Computed values

CeMn3B2 in P6/mmm; PET-OMat-S (machine-learned potential); bulk modulus 151 GPa
orthorhombic TaMoRh8 in Cmmm, (001) in-plane biaxial strain of -2%; HSE06; volume 13.8 Å³ per atom
orthorhombic ordered EuMg0.5Zn0.5Al3 in C222, ε_biax = +3% in the (100) plane, all other strains zero; HSE06 (remark: doubtful); density of states within about 0.2 eV of the Fermi level 0.212 states/eV per atom
rhombohedral ordered RuSi0.75Ge0.25 in R3, uniaxial strain ∥ [1-100]: +2.4%; MACE-MPA-0 (machine-learned potential); energy relative to the unstrained cell 6.336 meV/atom; uniaxial stress, positive in tension 5.985 GPa
cubic IrRu7 in Fm-3m; vdW-DF; density of states within about 0.2 eV of the Fermi level 1.020 states/eV per atom
tetragonal MoIrRh3Ni3 in P-4m2; PBEsol (remark: doubtful); density of states within about 0.2 eV of the Fermi level 1.612 states/eV per atom
Li3CeSb2 in P-3m1; B1WC; calculated band gap 0.50 eV
LaTiNbO6 in P-31c; HSE06 (remark: doubtful); mean electron mass 2.48 electron masses